| formula | space group | case | theory | result |
|---|---|---|---|---|
| Ag3VS3Se | R3m | neutral Ag vacancy, 32-atom cell, from the pure elements | SevenNet-0 (machine-learned potential) | formation energy E_f 0.31 eV |
| PtAl4Ge(101) | P4/mmm | 3.4 Å thick film | r²SCAN | surface formation energy 1.02 J/m² |